At the r2SCAN level, a hydroxyl's H at interstitial H (charge -1; with two electrons trapped on metals) in amorphous In-Ga-Zn oxide (In:Ga:Zn = 4:1:1) (remark: such values missed their lab check, which had only other elements; a learned potential made the glass; some sites may ionize in a larger cell; some sites aren't minima in HSE06; some sites include a lasting rearrangement of the glass; most sites are probably less stable than at charge +1) shows a size of the quadrupole coupling C_Q of ²H (mean over the 4 sites where its O is bonded to 3 In) of 0.250 MHz and a mean magnitude of the ²H quadrupolar coupling constant C_Q over the 3 sites whose O is bonded to 1 In and 1 Ga of 0.262 MHz.

According to HSE06 on r²SCAN geometries, a hydroxyl's H at an O vacancy holding two H (charge +2) in amorphous In-Ga-Zn oxide (In:Ga:Zn = 1:1:4) (remark: such values missed their lab check, which had only other elements; a learned potential made the glass) has an avg. absolute ²H QCC (C_Q, 4 sites) of 0.263 MHz, a smallest absolute ²H quadrupole coupling constant C_Q among 4 sites of 0.246 MHz, a magnitude of the ²H NQCC C_Q, highest of 4 sites of 0.275 MHz and a 1σ spread in the magnitude of C_Q(²H) across 4 sites of 0.012 MHz.

At the r2SCAN level, a hydroxyl's H at an O vacancy holding two H (charge +2) in amorphous In-Ga-Zn oxide (In:Ga:Zn = 3:1:1) (remark: such values missed their lab check, which had only other elements; a learned potential made the glass) shows an avg. absolute ²H QCC (C_Q, 4 sites) of 0.238 MHz, a smallest absolute ²H quadrupole coupling constant C_Q among 4 sites of 0.204 MHz, a magnitude of the ²H NQCC C_Q, highest of 4 sites of 0.276 MHz and a 1σ spread in the magnitude of C_Q(²H) across 4 sites of 0.035 MHz.

According to LAK on r²SCAN geometries, an H on metal at an O vacancy holding two H (charge +2) in a-InGaZnO4 (low density, 5.53 g/cc) (remark: such values missed their lab check, which had only other elements; a learned potential made the glass; some sites include a lasting rearrangement of the glass) has an avg. absolute ²H QCC (C_Q, 8 sites) of 0.062 MHz, a smallest absolute ²H quadrupole coupling constant C_Q among 8 sites of 0.031 MHz, a magnitude of the ²H NQCC C_Q, highest of 8 sites of 0.079 MHz and a 1σ spread in the magnitude of C_Q(²H) across 8 sites of 0.016 MHz.

According to r2SCAN, a hydroxyl's H at interstitial H (charge +1) in amorphous indium gallium zinc oxide with an atomic ratio of In:Ga:Zn = 1:3:2 (remark: such values missed their lab check, which had only other elements; a learned potential made the glass) has an avg. absolute ²H QCC (C_Q, 21 sites) of 0.244 MHz, a smallest absolute ²H quadrupole coupling constant C_Q among 21 sites of 0.163 MHz, a magnitude of the ²H NQCC C_Q, highest of 21 sites of 0.297 MHz, a 1σ spread in the magnitude of C_Q(²H) across 21 sites of 0.043 MHz, a mean magnitude of the ²H quadrupolar coupling constant C_Q over the 4 sites whose O is bonded to 1 In and 1 Ga of 0.224 MHz and a size of the quadrupole coupling C_Q of ²H (mean over the 3 sites where its O is bonded to 1 In, 1 Ga and 1 Zn) of 0.261 MHz.

According to HSE06 on r²SCAN geometries, a hydroxyl's H at interstitial H (charge -1; with two electrons trapped on metals) in amorphous indium gallium zinc oxide with an atomic ratio of In:Ga:Zn = 1:3:6 (remark: such values missed their lab check, which had only other elements; a learned potential made the glass; some sites may ionize in a larger cell; some sites include a lasting rearrangement of the glass; most sites are probably less stable than at charge +1) has an avg. absolute ²H QCC (C_Q, 16 sites) of 0.248 MHz, a smallest absolute ²H quadrupole coupling constant C_Q among 16 sites of 0.185 MHz, a magnitude of the ²H NQCC C_Q, highest of 16 sites of 0.304 MHz, a 1σ spread in the magnitude of C_Q(²H) across 16 sites of 0.037 MHz, a mean magnitude of the ²H quadrupolar coupling constant C_Q over the 6 sites whose O is bonded to 1 Ga and 2 Zn of 0.240 MHz and a size of the quadrupole coupling C_Q of ²H (mean over the 3 sites where its O is bonded to 2 Zn) of 0.248 MHz.

According to LAK on r²SCAN geometries, an H on metal at an O vacancy holding two H (charge +2) in amorphous indium gallium zinc oxide with an atomic ratio of In:Ga:Zn = 3:1:2 (remark: such values missed their lab check, which had only other elements; a learned potential made the glass; some sites include a lasting rearrangement of the glass) has an avg. absolute ²H QCC (C_Q, 5 sites) of 0.057 MHz, a smallest absolute ²H quadrupole coupling constant C_Q among 5 sites of 0.044 MHz, a magnitude of the ²H NQCC C_Q, highest of 5 sites of 0.072 MHz and a 1σ spread in the magnitude of C_Q(²H) across 5 sites of 0.012 MHz.

At the LAK on r²SCAN geometries level, a hydroxyl's H at an O vacancy holding two H (charge +2) in amorphous indium gallium zinc oxide with an atomic ratio of In:Ga:Zn = 1:1:2 (remark: such values missed their lab check, which had only other elements; a learned potential made the glass; some sites include a lasting rearrangement of the glass) shows an avg. absolute ²H QCC (C_Q, 5 sites) of 0.244 MHz, a smallest absolute ²H quadrupole coupling constant C_Q among 5 sites of 0.201 MHz, a magnitude of the ²H NQCC C_Q, highest of 5 sites of 0.300 MHz and a 1σ spread in the magnitude of C_Q(²H) across 5 sites of 0.043 MHz.

According to LAK on r²SCAN geometries, an H on metal at an O vacancy holding one H (charge +1) in amorphous indium gallium zinc oxide with an atomic ratio of In:Ga:Zn = 5:1:3 (remark: such values missed their lab check, which had only other elements; a learned potential made the glass; some sites aren't minima in HSE06; some sites include a lasting rearrangement of the glass) has an avg. absolute ²H QCC (C_Q, 12 sites) of 0.055 MHz, a smallest absolute ²H quadrupole coupling constant C_Q among 12 sites of 0.040 MHz, a magnitude of the ²H NQCC C_Q, highest of 12 sites of 0.068 MHz and a 1σ spread in the magnitude of C_Q(²H) across 12 sites of 0.009 MHz.

According to r2SCAN, an H on metal at an O vacancy holding one H (charge +1) in amorphous In-Ga-Zn oxide (In:Ga:Zn = 4:2:3) (remark: such values missed their lab check, which had only other elements; a learned potential made the glass; some sites include a lasting rearrangement of the glass) has an avg. absolute ²H QCC (C_Q, 18 sites) of 0.056 MHz, a smallest absolute ²H quadrupole coupling constant C_Q among 18 sites of 0.023 MHz, a magnitude of the ²H NQCC C_Q, highest of 18 sites of 0.079 MHz, a 1σ spread in the magnitude of C_Q(²H) across 18 sites of 0.020 MHz, a size of the quadrupole coupling C_Q of ²H (mean over the 5 sites where it's bonded to 2 In) of 0.046 MHz and a size of the quadrupole coupling C_Q of ²H (mean over the 4 sites where it's bonded to 1 In and 1 Ga) of 0.070 MHz.

According to r2SCAN, an H on metal at interstitial H (charge -1) in amorphous In-Ga mixed oxide with a molar In-to-Ga ratio of 2:1 (remark: such values missed their lab check, which had only other elements; a learned potential made the glass; some sites include a lasting rearrangement of the glass; most sites probably have a lower form) has an avg. absolute ²H QCC (C_Q, 8 sites) of 0.054 MHz, a smallest absolute ²H quadrupole coupling constant C_Q among 8 sites of 0.034 MHz, a magnitude of the ²H NQCC C_Q, highest of 8 sites of 0.080 MHz and a 1σ spread in the magnitude of C_Q(²H) across 8 sites of 0.016 MHz.

According to HSE06 on r²SCAN geometries, an H on metal at an O vacancy holding one H (charge +1) in amorphous indium gallium zinc oxide with an atomic ratio of In:Ga:Zn = 2:1:2 (remark: such values missed their lab check, which had only other elements; a learned potential made the glass; some sites include a lasting rearrangement of the glass) has an avg. absolute ²H QCC (C_Q, 12 sites) of 0.060 MHz, a smallest absolute ²H quadrupole coupling constant C_Q among 12 sites of 0.040 MHz, a magnitude of the ²H NQCC C_Q, highest of 12 sites of 0.089 MHz and a 1σ spread in the magnitude of C_Q(²H) across 12 sites of 0.015 MHz.